Simulation summary

compound  space group  system  method  remark  isotropic ²⁹Si hyperfine coupling a [MHz]  axial ²⁹Si hyperfine coupling b (A∥ = a + 2b) [MHz]
β-Si3N4  P63/m  Se on N's site, charge -2, spin 1/2, on the N site with 3 Si at a mean 1.74 Å, about C1 symmetry, nucleus: Si with 3 N at 1.78 to 1.81 Å and 1 Se at 2.33 Å, with the most spin  r2SCAN on HSE06 geometries  this charge is never the stable one; the isotropic part lacks core polarization  -461  -34.2
4H-silicon carbide  -  pair made of a C-on-Si antisite defect and P substituting for Si, 4H polytype, charge 0, spin 1/2, on the quasi-cubic site of Si and the quasi-cubic site of Si, about C1 symmetry, nucleus: Si with 4 C at 1.88 to 1.93 Å, 3.03 Å from the atom with the most spin  HSE06  this charge is never the stable one; the isotropic part lacks core polarization  -22.6  -1.65
diamond cubic silicon  Fd-3m  pair made of substitutional Se and a H interstitial, charge 0, spin 1/2, about C3v symmetry, nucleus: Si with 4 Si at 2.35 to 2.36 Å, 3.86 Å from the atom with the most spin, mean of 3 alike  HSE06  the cell is far too small for this state; the isotropic part lacks core polarization  -20.7  -0.64